{"formula": "perovskite lanthanum lutetium oxide", "xc": "r²SCAN with HSE06 band edges", "p type limit above valence band [eV]": 0.66, "n type limit below conduction band [eV]": 1.01}
{"formula": "PdSe", "sg": "P42/mbc", "xc": "r²SCAN with HSE06 band edges", "remark": "only lower bounds", "p type limit above valence band [eV]": -0.64, "n type limit below conduction band [eV]": -0.82}
{"formula": "iodine trichloride", "sg": "P2_1/c, #14", "xc": "r²SCAN+rVV10 with HSE06 band edges", "remark": "only lower bounds", "p type limit above valence band [eV]": 0.10}
{"formula": "Mg3CaGeN4", "sg": "Cm, #8", "xc": "r²SCAN with HSE06 band edges", "p type limit above valence band [eV]": 0.82, "n type limit below conduction band [eV]": 0.57}
{"formula": "hexagonal diamond silicon", "xc": "r²SCAN with HSE06 band edges", "p type limit above valence band [eV]": -1.55, "n type limit below conduction band [eV]": -1.17}
{"formula": "HgNa4P2", "sg": "R-3m, #166", "xc": "r²SCAN+rVV10 with HSE06 band edges", "p type limit above valence band [eV]": 0.55, "n type limit below conduction band [eV]": -0.43}
{"formula": "Ba2GeTe2Se2", "sg": "P2_1/m, #11", "xc": "r²SCAN+rVV10 with HSE06 band edges", "p type limit above valence band [eV]": -0.33}
{"formula": "Sr6Al7O16F", "sg": "I-42d", "xc": "r²SCAN with HSE06 band edges", "remark": "only lower bounds", "p type limit above valence band [eV]": 2.83, "n type limit below conduction band [eV]": -0.06}
{"formula": "MoCaSr2O6", "sg": "P2_1/c, #14", "xc": "r²SCAN with HSE06 band edges", "remark": "only lower bounds", "p type limit above valence band [eV]": 1.97, "n type limit below conduction band [eV]": -0.55}
{"formula": "CaBa2Te3", "sg": "P-3m1, #164", "xc": "r²SCAN+rVV10 with HSE06 band edges", "remark": "only lower bounds", "p type limit above valence band [eV]": -0.44, "n type limit below conduction band [eV]": -1.39}
{"formula": "AgSnO5As", "sg": "C2/c, #15", "xc": "r²SCAN with HSE06 band edges", "remark": "only lower bounds", "p type limit above valence band [eV]": 0.40, "n type limit below conduction band [eV]": 0.30}
{"formula": "BiGaIr2S6", "sg": "P21/m", "xc": "r²SCAN with HSE06 band edges", "remark": "only lower bounds", "p type limit above valence band [eV]": -0.10, "n type limit below conduction band [eV]": 0.28}
{"formula": "ZnLa2BaO5", "sg": "I4/mcm, #140", "xc": "r²SCAN with HSE06 band edges", "remark": "only lower bounds", "p type limit above valence band [eV]": 0.85}
{"formula": "La3Cu3Bi4", "sg": "I-43d", "xc": "r²SCAN+rVV10 with HSE06 band edges", "p type limit above valence band [eV]": -0.50, "n type limit below conduction band [eV]": 0.21}
{"formula": "Cd2HgMgSe4", "sg": "I-42m, #121", "xc": "r²SCAN+rVV10 with HSE06 band edges", "p type limit above valence band [eV]": 0.13, "n type limit below conduction band [eV]": -0.30}
{"formula": "RhGeTe", "sg": "Pbca, #61", "xc": "r²SCAN with HSE06 band edges", "p type limit above valence band [eV]": -0.15, "n type limit below conduction band [eV]": -0.73}
{"formula": "CaAl2O4", "sg": "P21/m", "xc": "r²SCAN with HSE06 band edges", "p type limit above valence band [eV]": 0.80, "n type limit below conduction band [eV]": 1.21}
{"formula": "CoPSe", "sg": "Pbca", "xc": "r²SCAN with HSE06 band edges", "p type limit above valence band [eV]": 0.12, "n type limit below conduction band [eV]": 0.01}
{"formula": "Cd3(AsO4)2", "sg": "P21/c", "xc": "r²SCAN with HSE06 band edges", "p type limit above valence band [eV]": 1.80, "n type limit below conduction band [eV]": -0.43}
{"formula": "Li8PbO6", "sg": "R-3", "xc": "r²SCAN with HSE06 band edges", "p type limit above valence band [eV]": 1.24, "n type limit below conduction band [eV]": 1.20}
{"formula": "delta-strontium metasilicate", "xc": "r²SCAN with HSE06 band edges", "remark": "only lower bounds", "p type limit above valence band [eV]": 0.54, "n type limit below conduction band [eV]": 0.64}
{"formula": "AlGa3N4", "sg": "Cm, #8", "xc": "r²SCAN with HSE06 band edges", "p type limit above valence band [eV]": 0.27, "n type limit below conduction band [eV]": -0.87}
{"formula": "CuBi2KS4", "sg": "Cmc2_1, #36", "xc": "r²SCAN with HSE06 band edges", "remark": "only lower bounds", "p type limit above valence band [eV]": 0.58, "n type limit below conduction band [eV]": 0.38}
{"formula": "triclinic CaSi2O5", "xc": "r²SCAN with HSE06 band edges", "p type limit above valence band [eV]": 1.14}
{"formula": "Bi4Ge3O12", "sg": "I-43d", "xc": "r²SCAN with HSE06 band edges", "p type limit above valence band [eV]": 1.13, "n type limit below conduction band [eV]": 1.19}
{"formula": "alpha-PbO2-type magnesium fluoride", "xc": "r²SCAN with HSE06 band edges", "remark": "only lower bounds", "p type limit above valence band [eV]": -0.04, "n type limit below conduction band [eV]": 0.00}
{"formula": "Nb2ZrZnO8", "sg": "P2, #3", "xc": "r²SCAN with HSE06 band edges", "p type limit above valence band [eV]": 2.40}
{"formula": "MgSiAsP", "sg": "Cc, #9", "xc": "r²SCAN with HSE06 band edges", "p type limit above valence band [eV]": 0.19, "n type limit below conduction band [eV]": -0.13}
{"formula": "4H-SnS2", "sg": "P63mc", "xc": "r²SCAN+rVV10 with HSE06 band edges", "p type limit above valence band [eV]": 0.85, "n type limit below conduction band [eV]": -0.99}
{"formula": "CsTmZnSe3", "sg": "Cmcm", "xc": "r²SCAN+rVV10 with HSE06 band edges", "p type limit above valence band [eV]": -0.43, "n type limit below conduction band [eV]": 0.66}
{"formula": "orthorhombic barium disilicate", "xc": "r²SCAN with HSE06 band edges", "remark": "only lower bounds", "p type limit above valence band [eV]": 1.09}
{"formula": "In3AlSb4", "sg": "P-43m", "xc": "r²SCAN+rVV10 with HSE06 band edges", "p type limit above valence band [eV]": -0.55, "n type limit below conduction band [eV]": -0.42}